Computed values

At the r2SCAN level, AlTaO4 in P2/c, monoclinic shows a bulk modulus of 231 GPa.

According to r2SCAN, Dion–Jacobson RbSr2Ta3O10 has a bulk modulus of 103 GPa.

At the r2SCAN level, OsIr in P-6m2, hexagonal (spin-restricted) shows a bulk modulus of 406 GPa.

According to r2SCAN+rVV10, LuOI in P4/nmm has a bulk modulus of 40 GPa.

At the PBE level, RuP4 in C222_1, orthorhombic shows a bulk modulus of 148 GPa.

At the r2SCAN+U level, BiFe3O3(TeO3)3 in R3c, rhombohedral shows a bulk modulus of 35 GPa.

According to r2SCAN+rVV10, LiAgO2 in P2_1/m, monoclinic has a bulk modulus of 66 GPa.

At the r2SCAN level, CsRb3F3 in Pm-3m, cubic shows a bulk modulus of 19 GPa.

According to r2SCAN, RhTl in P63/mmc has a bulk modulus of 101 GPa.

According to r2SCAN, MgPdPtAg in F-43m, cubic has a bulk modulus of 138 GPa.

According to r2SCAN+rVV10, Mg5Si2Te in P4/nmm, tetragonal has a bulk modulus of 34 GPa.

At the r2SCAN+rVV10 level, CsAuO in Pnma, orthorhombic shows a bulk modulus of 21 GPa.

According to r2SCAN, CsAuBr3 in Pm-3m, cubic has a bulk modulus of 36 GPa.

According to r2SCAN, barium monoferrite (BaFe2S4) in I4/m, tetragonal has a bulk modulus of 31 GPa.

At the r2SCAN level, Mg4MnS5 in I4/mmm, tetragonal shows a bulk modulus of 81 GPa.

At the r2SCAN level, HfIr3B2 in P6/mmm shows a bulk modulus of 298 GPa.